DFT (PBE) gives a neutral missing Si atom (V_{Si}) in GeSi2N4 (#122) (28-atom simulation cell, with respect to the elemental phases) a defect formation energy of 10.22 eV.

PW91 predicts that a neutral C vacancy in Hf2CSn MAX phase (P63/mmc) (32-atom cell, from the pure elements) (remark: doubtful: it includes the strain energy of another functional's geometry) has a defect formation energy of 3.36 eV.

MACE-MPA-0 (machine-learned potential) gives a neutral missing In atom (V_{In}) in ordered In0.5Al0.5N (#166) ((0001) biaxial strain ε = -0.5% (indexed on the ordered crystal's axes), 28 atoms per cell, elemental reference states) a defect formation energy of 1.30 eV.

PET-OMat-S (machine-learned potential) gives a neutral S-on-Se antisite (S_{Se}) in ordered GeS0.5Se0.5 (#31) ((010) biaxial strain ε = +2.4% (indexed on the ordered crystal's axes), 32 atoms per cell, elemental reference states) (remark: doubtful: it includes the strain energy of another functional's geometry) a defect formation energy of -0.07 eV.